DFT results

Task: estimate the DFT (r2SCAN) result for La2Ir4AgGe3 (space group P-4m2).
Answer: N_5d(EF) of La in states/(eV·La atom) 0.51, N_4f(EF) of La in states/(eV·La atom) 0.084, N_5d(EF) of Ir in states/(eV·Ir atom) 0.43, N_4d(EF) of Ag in states/(eV·Ag atom) 0.094, N_4s(EF) of Ge in states/(eV·Ge atom) 0.059 and N_4p(EF) of Ge in states/(eV·Ge atom) 0.35

Q: What does DFT (r2SCAN) give for BaPdSn3 (space group I4mm, #107)?
A: The N_5d(EF) of Ba in states/(eV·Ba atom) is 0.24, the N_4d(EF) of Pd in states/(eV·Pd atom) is 0.19, the N_5s(EF) of Sn in states/(eV·Sn atom) is 0.053 and the N_5p(EF) of Sn in states/(eV·Sn atom) is 0.36.

Q: What does DFT (r2SCAN) give for Zr4ZnC2S (space group P-6m2, #187)?
A: The N_4d(EF) of Zr in states/(eV·Zr atom) is 0.81, the N_3d(EF) of Zn in states/(eV·Zn atom) is 0.018, the N_2p(EF) of C in states/(eV·C atom) is 0.13 and the N_3p(EF) of S in states/(eV·S atom) is 0.044.

Task: estimate the DFT (r2SCAN) result for HgPu2O2 (space group I4/mmm).
Answer: N_5d(EF) of Hg in states/(eV·Hg atom) 0.015, N_6d(EF) of Pu in states/(eV·Pu atom) 0.30, N_5f(EF) of Pu in states/(eV·Pu atom) 1.30 and N_2p(EF) of O in states/(eV·O atom) 0.042

Task: estimate the DFT (r2SCAN) result for LaRhZn (space group Pnma, #62).
Answer: N_5d(EF) of La in states/(eV·La atom) 0.69, N_4f(EF) of La in states/(eV·La atom) 0.088, N_4d(EF) of Rh in states/(eV·Rh atom) 0.27 and N_3d(EF) of Zn in states/(eV·Zn atom) 0.008

Task: estimate the DFT (r2SCAN) result for Ag3In (space group Pmmn, #59).
Answer: N_4d(EF) of Ag in states/(eV·Ag atom) 0.054, N_5s(EF) of In in states/(eV·In atom) 0.12 and N_5p(EF) of In in states/(eV·In atom) 0.57

Q: What does DFT (r2SCAN) give for Sc6SnSe3S2 (space group C2/m, #12)?
A: The N_3d(EF) of Sc in states/(eV·Sc atom) is 0.69, the N_5s(EF) of Sn in states/(eV·Sn atom) is 0.004, the N_5p(EF) of Sn in states/(eV·Sn atom) is 0.13, the N_4p(EF) of Se in states/(eV·Se atom) is 0.052 and the N_3p(EF) of S in states/(eV·S atom) is 0.030.

Task: estimate the DFT (r2SCAN) result for BaCaMg (space group P4/nmm, #129).
Answer: N_5d(EF) of Ba in states/(eV·Ba atom) 1.09 and N_3d(EF) of Ca in states/(eV·Ca atom) 0.61

Q: What does DFT (r2SCAN) give for Pd6SnSb (space group P4/mmm)?
A: The N_4d(EF) of Pd in states/(eV·Pd atom) is 0.31, the N_5s(EF) of Sn in states/(eV·Sn atom) is 0.045, the N_5p(EF) of Sn in states/(eV·Sn atom) is 0.28, the N_5s(EF) of Sb in states/(eV·Sb atom) is 0.058 and the N_5p(EF) of Sb in states/(eV·Sb atom) is 0.78.

Q: What does DFT (r2SCAN) give for Sr3CaMg8 (space group R3m, #160)?
A: The N_4d(EF) of Sr in states/(eV·Sr atom) is 1.22 and the N_3d(EF) of Ca in states/(eV·Ca atom) is 0.85.

Q: What does DFT (r2SCAN) give for La3Ag4Al4 (space group Immm)?
A: The N_5d(EF) of La in states/(eV·La atom) is 1.31, the N_4f(EF) of La in states/(eV·La atom) is 0.099, the N_4d(EF) of Ag in states/(eV·Ag atom) is 0.078 and the N_3p(EF) of Al in states/(eV·Al atom) is 0.72.

Task: estimate the DFT (r2SCAN) result for La2Co2Rh3B4 (space group Fmmm, #69).
Answer: N_5d(EF) of La in states/(eV·La atom) 0.52, N_4f(EF) of La in states/(eV·La atom) 0.091, N_3d(EF) of Co in states/(eV·Co atom) 0.48, N_4d(EF) of Rh in states/(eV·Rh atom) 0.27 and N_2p(EF) of B in states/(eV·B atom) 0.18